DFT results

| Formula | Symmetry | Case | Method | Result |
|---|---|---|---|---|
| MoReS2Se2 | #187 | uniaxial strain ∥ [1-100]: +1% | PBE+D3(BJ) | D(E) averaged from about 0.2 eV below to about 0.2 eV above EF 0.416 states/eV per atom; strain-induced change in total energy 0.856 meV per atom; stress along the uniaxial loading direction (positive for tension) 1.608 GPa |
| C | - | two-dimensional (2D) nanosheet, εyy = +2%, other strain components zero, y in-plane and ⊥ shortest lattice vector | revPBE | lowest ω_opt(Γ) (< 0 if imaginary) 861.3 1/cm |
| Ag2PbSnSe4 | #82 | - | PBE+D3(BJ) | computed electronic band gap 0.46 eV |
| Nb7Pt6 | #166 | - | SevenNet-0 (machine-learned potential) | lowest ω_opt(Γ) (< 0 if imaginary) 32.53 1/cm |